formula & system & method & remark & result \\
\hline
additional F atom in a-Ru80P20 & single-cell value, strongest binding site, Ru neighbor distances 2.06/2.11/2.51/2.61 Å, w/o ZPE & PBEsol on rescaled r²SCAN geometries & not checked against measurements; a learned potential made the glass & solution energy per atom at the energetically most favourable site, relative to F2(g) -0.81 eV \\
additional O atom in a-ZrB2 & avg. over cells, w/o ZPE & DFT-r2SCAN & not checked against measurements; a most stable site has a host atom moved to another place, and a lower one may have been missed; a cell of the glass isn't fully settled; a learned potential made the glass & E_sol (most stable site, per atom, vs. triplet O2 gas) -4.21 eV \\
additional S atom in a-Ti35Si22N43 & single-cell value, strongest binding site, Ti neighbor distances 2.42/2.45/2.49/2.59 Å, w/o ZPE & RPBE on rescaled r²SCAN geometries & not checked against measurements; a site's energy may be too low, if the glass itself settled; a most stable site has a host atom moved to another place, and a lower one may have been missed; a learned potential made the glass & E_sol (most stable site, per atom, vs. triplet S2 gas) -1.10 eV \\
additional Cl atom in a-Ti35Al15N50 & in one cell, at the most stable site, with nearby atoms Al 2.47, Ti 2.47, Ti 2.57, Al 2.74, N 2.79, N 2.83 Å away, without zero-point energy & DFT-r2SCAN & not checked against measurements; the glass itself settled at a site, which makes this unsure; a cell of the glass isn't fully settled; a most stable site has a host atom moved to another place, and a lower one may have been missed; a learned potential made the glass & solution energy per atom at the energetically most favourable site, relative to Cl2(g) -2.25 eV \\